When GdBi [Fm-3m] is calculated with r2SCAN+rVV10, the magnetic moment is 0.0 Bohr magnetons per atom.
We ran DFT-r2SCAN on Nb5Mn [P4/mmm] and found that its magnetic moment is 0.2 Bohr magnetons per atom.
We ran r2SCAN+rVV10 on RbAuPaSe3 [Cmcm] and found that its magnetic moment is 0.0 Bohr magnetons per atom.
We ran r2SCAN+U on LiSrLa3FeO8 [Amm2] and found that its magnetic moment is 0.0 Bohr magnetons per atom.
We ran r2SCAN+rVV10 on Tl2PbAuBr6 [P-1] and found that its magnetic moment is 0.0 Bohr magnetons per atom.
When Ti3VIn2 [Cmmm] is calculated with DFT-r2SCAN, the magnetic moment is 0.0 Bohr magnetons per atom.
When Ca7Cu17O24 [Pmm2] is calculated with r2SCAN+U, the magnetic moment is 0.0 Bohr magnetons per atom.
We ran r2SCAN+U on MgMn2V4O12 [C2] and found that its magnetic moment is 0.0 Bohr magnetons per atom.
When Bi4Co6O19 [R3] is calculated with r2SCAN+U, the magnetic moment is 0.3 Bohr magnetons per atom.
When Fe3Te3O9(TeO3) [P21/c] is calculated with r2SCAN+U, the magnetic moment is 0.0 Bohr magnetons per atom.
When In2TiCl5 [Cm] is calculated with r2SCAN+U+rVV10, the magnetic moment is 0.1 Bohr magnetons per atom.
We ran r2SCAN+U+rVV10 on CaFe2Cl8 [C2/c] and found that its magnetic moment is 0.0 Bohr magnetons per atom.
When Ce2O2(CN2) [P63/mmc] is calculated with DFT-r2SCAN, the magnetic moment is 0.0 Bohr magnetons per atom.
We ran r2SCAN+U on Rb2BaPuF8 [I-4m2] and found that its magnetic moment is 0.3 Bohr magnetons per atom.
When CaCrFeC2 [I-4m2] is calculated with DFT-r2SCAN, the magnetic moment is 0.0 Bohr magnetons per atom.
We ran DFT-r2SCAN on Mn2ZnIn [P4/mmm] and found that its magnetic moment is 0.0 Bohr magnetons per atom.
We ran r2SCAN+U on Ba2AlUO6 [Fm-3m] and found that its magnetic moment is 0.0 Bohr magnetons per atom.
We ran r2SCAN+rVV10 on AuNpCl6 [P-1] and found that its magnetic moment is 0.0 Bohr magnetons per atom.
When Fe3Pd6Au [P21/m] is calculated with DFT-r2SCAN, the magnetic moment is 1.2 Bohr magnetons per atom.
When Tl3Np3PuSe8 [R-3m] is calculated with r2SCAN+rVV10, the magnetic moment is 1.1 Bohr magnetons per atom.
We ran r2SCAN+U on La3Co2O9 [Cc] and found that its magnetic moment is 0.0 Bohr magnetons per atom.
We ran DFT-r2SCAN on Sc4FeSb [C2/c] and found that its magnetic moment is 0.1 Bohr magnetons per atom.
We ran DFT-r2SCAN on V3AuN [Cmmm] and found that its magnetic moment is 0.0 Bohr magnetons per atom.
When Rb6NbI12 [R-3] is calculated with r2SCAN+rVV10, the magnetic moment is 0.1 Bohr magnetons per atom.